First-principles data

strontium calcium germanide SrCaGe in P6̄2m, #189 | MS0 (remark: doubtful: it includes the strain energy of another functional's geometry) | formation energy from the elements: -0.55 eV atom⁻¹
Ga₂In₂STe₃ in R3m, #160, (112̄0) surface, slab thickness = 4.1 Å | AM05 (remark: doubtful: it includes the strain energy of another functional's geometry) | specific surface energy: 0.11 J m⁻²
SrLa2HfO6 in R3, S substituting for O (next to 1 Hf, 2 La and 1 Sr), 1 in 18 | HSE06 hybrid DFT (remark: doubtful) | substitution energy: 2.98 eV
Ga2TeSe4 in I4/m | PBEsol+D3(BJ) | hole eff. mass (directional harmonic avg.): 0.801 m0 | Hill-averaged shear modulus GH: 26.31 GPa | VRH Young's modulus: 62.58 GPa | elastic constant C11: 73.68 GPa | elastic constant C12: 7.40 GPa | elastic constant C13: 12.08 GPa